Calculated properties

We ran DFT-LDA on Ba₄CuAuSb₂ (No. 123) and found that its electron effective mass is 0.15 m_e.
When cinnabar-type HgSe (under +1.2% shear between [11-20] and [1-100]) is calculated with TASK, the electron effective mass is 0.45 m_e. When unstrained HgSe (F-43m) is measured, the electron mass is 0.03 m_e (density-of-states).
We ran vdW-DF-C09 on Na2YBiTe4 (P2/m) and found that its electron effective mass is 0.19 m_e.
We ran mBEEF on Ca₂BiNbO₆ (No. 12) (uniaxial strain ∥ [010]: -1%) and found that its electron effective mass is 0.47 m_e.